Simulation summary

Task: estimate the r2SCAN result for the Mössbauer hyperfine parameters of 121Sb in Pd6GeSb (P4/mmm, tetragonal).
Answer: chemical isomer shift of antimony with respect to InSb 0.33 mm/s, nuclear quadrupole coupling constant of antimony -1.50 mm/s, electric field gradient (EFG) Vzz at antimony nuclei 3.42 ×10²¹ V/m² and quadrupole asymmetry parameter for antimony 0.00

Task: estimate the r²SCAN+rVV10 result for C7H15ClN2O4 (P1, triclinic).
Answer: C24 -1.0 GPa, C25 -1.5 GPa, C26 -0.1 GPa, C34 -5.4 GPa, C35 0.9 GPa and C36 -1.3 GPa

Q: What does r2SCAN give for Ti5Co6Ga (Immm, orthorhombic)?
A: The Drude plasma energy ħΩ_p is 2.55 eV, the rms Fermi velocity ⟨v_F²⟩^(1/2) is 2.76 ×10⁵ m/s, the ρλ is 22.7 ×10⁻¹⁶ Ω m², the plasma frequency along the direction where it is lowest is 2.21 eV, the maximum plasma frequency is 2.95 eV and the ρ × λ (best axis) is 18.4 ×10⁻¹⁶ Ω m².

Q: What does r²SCAN+rVV10 give for CsErSnI6 (P312, trigonal)?
A: The electric field gradient (EFG) Vzz at cesium nuclei is -1.18 ×10²¹ V/m², the quadrupole asymmetry parameter for cesium is 0.00, the magnitude of e²qQ/h at the Cs site is 0.098 MHz, the highest pure quadrupole resonance frequency of cesium is 0.021 MHz, the electric field gradient (EFG) Vzz at tin nuclei is -0.63 ×10²¹ V/m² and the quadrupole asymmetry parameter for tin is 0.00.

Task: estimate the r2SCAN result for ordered Ba0.75Ca0.25Au (P4/mmm, tetragonal).
Answer: DOS at EF 0.73 per eV per atom

Task: estimate the r²SCAN+U result for Na2FeAlO4 (P2/m, monoclinic).
Answer: splitting between the top valence band and the next same-spin band 0.20 eV

Task: estimate the r2SCAN result for ScCoGa2 (Cmcm, orthorhombic).
Answer: C44 73.6 GPa, C55 99.4 GPa and C66 23.4 GPa

Q: What does r2SCAN give for ZrMoSi (I4/mmm, tetragonal)?
A: The average interband ε₂ between 800 and 2500 nm is 37.